First-principles data

PBEsol on rescaled r2SCAN geometries gives a freestanding 0.64-nm-diameter nanowire oriented along the [001] direction of tetragonal ditantalum silicide (I4/mcm) (wire stoichiometry Ta6Si4, 10 atoms in the 1D unit cell, temperature 300 K, axial current flow) (remark: not checked against measurements; functionals differ widely on its moments; gapped, so only thermal carriers conduct and the value is very unsure) a conductance in the ballistic limit of 0.342 G₀, a ballistic electrical conductance divided by cross-section area of 0.0844 ×10¹⁵ S/m², a bulk-normalized ballistic conductance per area of 0.168, an electrical conductivity normalized to the bulk value for the same constant relaxation time of 0.0588 and a max(Gup, G_down)/G_total in the ballistic limit of 50 %.
RPBE on r2SCAN geometries gives zirconium diffusion by exchange with a vacancy in cubic hafnium nitride (Fm-3m) (replacing hafnium, with a hafnium-site vacancy as its partner) (remark: not checked against measurements; activation energies built on it missed their lab check) an activation energy for migration in three dimensions of 4.43 eV and a highest saddle-point energy for solute jumps, relative to the most stable solute–vacancy pair of 4.43 eV.
r2SCAN+rVV10//rev-vdW-DF2 gives Ni(Me-amd)2 adsorbed on Al-terminated NiAl(100) (Me-amd: N,N'-dimethylacetamidinate) (remark: the same calculation in rev-vdW-DF2 missed its lab check on binding energies; some starts fell apart, so it may be short-lived) a G_ads (harmonic), 10 Pa, 200 °C of -4.79 eV, a G_ads (harmonic), 10 Pa, 300 °C of -4.39 eV and a G_ads (harmonic), 10 Pa, 400 °C of -4.00 eV.
r²SCAN gives Bi on Y's site in cubic Y2O3 (Ia-3) (in its lowest form at each charge) (remark: not checked against measurements) a lowest eigenvalue of the elastic dipole tensor in charge state 0 (positive for lattice expansion) of 4.6 eV, a P2 (q = 0), elastic dipole tensor eigenvalue with P1 ≤ P2 ≤ P3 (positive for expansion) of 4.6 eV and an elastic dipole tensor, max. principal value (q = 0, > 0 for expansion) of 5.2 eV.
DD-PBE0 on r2SCAN geometries gives an extra Co atom in amorphous MgAl2O4 (charge 0, mean over cells) (remark: not checked against measurements; a learned potential made the glass; charge or spin leaves the guest in some cells; an electronic state is unsure) a migration energy barrier to a distance of 10 Å, referenced to the lowest site of 2.15 eV.
DLPNO-CCSD(T)/CBS//B3LYP-D4 plus ωB97M-V/SMD solvation gives the aqueous cleavage of the Si-H bond of Si(CH3)3-H (a cluster model of hydrogen-rich SiC or SiCO) by F⁻ (associative alternative to the lowest reaction path identified, at 1 M etchant with 3 more explicit waters) (remark: this method missed its lab check) a maximum Gibbs energy rise from the reactants or any minimum to a later transition state at 25 °C of 124.1 kJ/mol.
PBEsol on HSE06 geometries gives a substitutional mercury atom in cubic carbon (Fd-3m) (charge -1, spin 1/2, about C3v symmetry, nucleus: C with 4 C at 1.52 to 1.54 Å, 3.67 Å from the atom with the most spin, mean of 3 alike) (remark: a mean over unlike nuclei or directions) a carbon-13 contact hyperfine coupling of 5.98 MHz, a dipolar ¹³C hyperfine coupling constant T (A∥ = a_iso + 2T) of 1.15 MHz and a spin density integrated over the atom's Voronoi cell of 0.008 electrons.
RPBE//rev-vdW-DF2 predicts that *HCOOH → *HCOO + *H on (CH3)3CN*-precovered Mo(110), 2.9 (CH3)3CN* nm⁻² (surface cell area 1.75 nm²) (remark: not checked against measurements) has a reaction energy with each species adsorbed separately of -1.31 eV.
r²SCAN predicts that a Zn atom (bonded to 4 O at 1.91 to 2.02 Å) in a-Ga-Zn-O (cation ratio Ga:Zn = 1:5) (non-defective cell, melt-quench realization 3) (remark: such values missed their lab check; a learned potential made the glass) has a nuclear quadrupole coupling constant C_Q of ⁶⁷Zn of 13.4 MHz and an electric-field-gradient (EFG) asymmetry η of 0.53.
r2SCAN ΔSCF on HSE06 geometries gives an O atom (bonded to 3 Zr at 2.06 to 2.15 Å; 2.4 Å from the defect's centre; 1.2 Å into the amorphous ZrO2 from the interface) at an O vacancy (charge 0; 0.9 Å into the amorphous Al2O3 from the interface) in a stack of amorphous ZrO2 on amorphous Al2O3 (remark: atoms' shifts narrowly missed their lab check; one small model of the interface; includes a wider rearrangement of the stack) an oxygen 1s binding energy minus its average over the interior of the amorphous ZrO2 lacking the defect of -0.02 eV.
r²SCAN gives a Ga atom (bonded to 5 O at 1.88 to 1.97 Å) in amorphous Ga-Zn oxide (Ga:Zn = 1:1) (defect-free, quenched sample 8) (remark: such values missed their lab check; a learned potential made the glass) a NQCC C_Q for Ga-71 of 14.1 MHz and an electric-field-gradient (EFG) asymmetry η of 0.37.
LC-ωPBE-D3(BJ)/SMD//B3LYP-D4 with no outer waters gives the aqueous conversion of [Ce(C2F3O2)(H2O)8]²⁺ (tricapped trigonal prismatic, doublet, ligand bound by 1 carboxyl O) to [Ce(C2F3O2)(H2O)6]²⁺ (square antiprismatic, doublet, ligand bound by 2 carboxyl O) (balanced by liquid water; ligand, in any protonation state: trifluoroacetate) (remark: not checked against measurements) a ΔG°(25 °C) of -4.7 kJ/mol.
RPBE + harmonic transition-state theory on rescaled r2SCAN geometries and vibrations predicts that P_i diffusion in tetragonal niobium trialuminide (I4/mmm) (along [001], the slowest diffusion direction) (remark: not checked against measurements; most of the impurity would be trapped at vacancies, so a measured diffusivity would be lower) has a base-10 logarithm of the diffusivity D (m²/s) at 100 °C of -16.4, a base-10 logarithm of the diffusivity D (m²/s) at 400 °C of -11.6, a base-10 logarithm of the diffusivity D (m²/s) at 800 °C of -9.4, an activation energy for diffusion from the Arrhenius slope at 400 °C of 0.79 eV and a common logarithm of the diffusion frequency factor D₀ in m²/s at 400 °C of -5.7.
PBEsol ΔSCF on HSE06+D3(BJ) geometries gives a Hf atom (bonded to 5 O at 1.99 to 2.18 Å and 1 Hf at 3.56 Å; 2.0 Å from the defect's centre; 5.1 Å into the amorphous HfO2 from the interface) at an O vacancy (charge +1; spin moment 1 μB; 3.2 Å into the amorphous HfO2 from the interface) in a stack of HfO2 (amorphous) on WS2 (monolayer) (remark: atoms' shifts narrowly missed their lab check; one small model of the interface; the mean of any spin-split line; the frozen core made Hf's shifts 21% too large in test molecules) a defect-induced shift in the Hf 4f binding energy of the same atom of 0.21 eV.
ωB97M-V/SMD//B3LYP-D4 gives the first transition state for oxidising the In-As bond of the cluster In(OH)2(H2O)-AsH2 (modelling InAs) with H2O2 in water (2 further explicit waters, etchant at 1 mol/L, multistep oxidation; at this point: In-O forms and H transfer) a Wiberg bond index (WBI) for the In-As bond to the departing group of 1, a net atomic charge of the indium centre from intrinsic atomic orbitals of 1.29 e, an IAO charge on the leaving As of -0.10 e and a bond order (Wiberg) of the nascent In–O bond of 0.17.
TASK on r2SCAN+rVV10 geometries gives Hf-doped 2H-WS2 (P63/mmc) with 4.17% of W sites substituted (7.7×10²⁰ cm⁻³) (bulk layered compound, periodic impurities in the neutral charge state, lattice vectors from r2SCAN+rVV10 before doping, SOC off) (remark: not checked against measurements) a calculated undoped band-gap energy Eg0 of 1.374 eV.
r2SCAN+rVV10 predicts that the reaction O(g) → O(surface) on Ge(110) whose top Ge atoms each carry one H, after 0.7 O per nm² have adsorbed (1.36 nm² surface cell) (remark: this method missed its lab check on metals) has a ΔEr averaged over coverage from 0 to this value of -5.38 eV.
LAK on r2SCAN geometries predicts that an O atom (bonded to 3 Ga; to 4 Ga without the defect; 3.40 Å from the defect) at interstitial H (charge -1; as a hydroxyl; nearest metals Ga at 2.3 Å, Ga at 2.8 Å, Ga at 2.8 Å, Ga at 2.8 Å and Ga at 3.2 Å) in a-In-Ga-O (cation ratio In:Ga = 1:5) (remark: such values missed their lab check; a learned potential made the glass; the structure isn't a minimum in HSE06; metals trap two of the electrons, and in HSE06 such forms are almost never as stable as charge +1) has a ¹⁷O C_Q of 5.02 MHz.
DD-PBE0 on HSE06 geometries gives cadmium incorporated on the indium sublattice neighboring carbon incorporated on the phosphorus sublattice in cubic indium phosphide (F-43m) (charge -1, spin 1/2, about C3v symmetry, nucleus: In with 4 P at 2.55 to 2.56 Å, 4.68 Å from the atom with the most spin, mean of 3 alike) (remark: the isotropic part lacks core polarization) a Fermi contact hyperfine parameter a of ¹¹⁵In of -15.5 MHz and an axial hyperfine parameter b for indium-115 (with A∥ = a + 2b) of -0.39 MHz.
PBE0-D3(BJ)//ωB97X-D3(BJ) gives the gas-phase ligand exchange WH3Cl2 + AlH3 → WH4Cl + AlH2Cl (remark: not checked against measurements; strong spin-orbit coupling is left out) a ΔrH(298 K) of -9.6 kJ/mol.
r2SCAN-D4//ωB97X-D3(BJ) predicts that the gas-phase dissociation Se(NEt2)(OH) → Se(OH) + NEt2 (remark: not checked against measurements) has a bond strength (BDE, 0 K) of 2.04 eV.
optB86b-vdW on r2SCAN geometries predicts that niobium diffusion by exchange with a vacancy in orthorhombic iridium monosilicide (Pnma) (substitutional on the Ir site, paired with an Ir vacancy, b < a < c setting) (remark: not checked against measurements; an upper bound; activation energies built on it missed their lab check) has a migration energy along [010] of 2.86 eV, an in-plane (001) migration barrier, upper bound of 3.34 eV, an upper limit on the migration energy for diffusion in all three dimensions of 3.34 eV and a highest saddle-point energy for solute jumps, relative to the most stable solute–vacancy pair of 2.78 eV.
r²SCAN predicts that an O atom (bonded to 2 In and 1 Ga; 2.88 Å from the defect) at an O vacancy holding one H (charge -1; as H on metal; the missing O was bonded to 2 In, 1 Ga and 1 Zn; nearest metals Ga at 2.1 Å, In at 2.2 Å, Zn at 2.2 Å, In at 2.4 Å and Zn at 3.2 Å) in amorphous 1:3:2 indium-gallium-zinc oxide (remark: such values missed their lab check; a learned potential made the glass; it may ionize in a larger cell; metals trap two of the electrons, and in HSE06 such forms are almost never as stable as charge +1) has a ¹⁷O C_Q of 5.29 MHz and an electric-field-gradient (EFG) asymmetry η of 0.51.
r²SCAN gives B_i diffusion in hexagonal Ta2AlC (P6_3/mmc) (B on the C site with that atom kicked out in the ground state, at the highest saddle point for 3D diffusion, where B has 2 C and 1 Ta neighbors) a partial charge on boron from Bader analysis of -0.20 e and a B Bader volume of 7.5 Å³.